Computed values

Compound  Symmetry  System  Theory  Remark  ¹⁷O isotropic hyperfine coupling constant [MHz]  ¹⁷O anisotropic HFCC A<sub>aniso</sub> (A∥ = A<sub>iso</sub> + 2A_aniso) [MHz]  C<sub>Q</sub>(¹⁷O) [MHz]  Local spin population from Voronoi analysis [electrons]
beta-Ga2O3  C2/m  Li on Ga's site next to N on O's site, charge +1, spin 1, on the Ga site with 4 O at a mean 1.84 Å and the O site with 3 Ga at a mean 1.91 Å, about C1 symmetry, nucleus: O with 3 Ga at 1.80 to 1.95 Å, 2.67 Å from the atom with the most spin  PBEsol on HSE06 geometries  -  -1.09  -2.96  5.14  0.034
θ-Al<sub>2</sub>O<sub>3</sub>  -  vacancy-Mg pair (Vac<sub>O</sub>–Mg<sub>Al</sub>), charge 0, spin 1/2, on the O site with 3 Al at a mean 1.83 Å and the Al site with 6 O at a mean 1.93 Å, about C1 symmetry, nucleus: O with 3 Al at 1.74 to 1.89 Å, 1.74 Å from the atom with the most spin, the higher in isotropic coupling's size of 2 such  PBEsol on HSE06 geometries  this charge is never the stable one  -30.9  -6.34  3.79  0.042